{"compound": "C2Cl16Si6", "space_group": "P-1", "system": "at 1.5 GPa", "method": "r2SCAN+D3(BJ)", "remark": "without LO-TO splitting", "highest zone-center phonon [cm-1]": 888}
{"compound": "Cd3SbI3", "space_group": "Pm", "method": "B3LYP", "calculated band gap [eV]": 1.91}